DFT results

Formula, Case, Theory, Remark, ¹⁷O quadrupole coupling C_Q (eQV_zz/h) [MHz]
amorphous InGaZnO4 quenched at 3 K/ps, "O atom (bonded to 1 In, 1 Ga and 1 Zn; to 1 In, 1 Ga and 2 Zn without the defect; 2.41 Å from the defect) at an O vacancy holding one H (charge -1; as H on metal; the missing O was bonded to 1 In, 1 Ga and 2 Zn; nearest metals Ga at 1.7 Å, Zn at 1.9 Å, In at 2.4 Å, Zn at 2.5 Å and Ga at 3.5 Å)", HSE06 on r2SCAN geometries, "such values missed their lab check; a learned potential made the glass; it may ionize in a larger cell; metals trap two of the electrons, and in HSE06 such forms are almost never as stable as charge +1", -2.98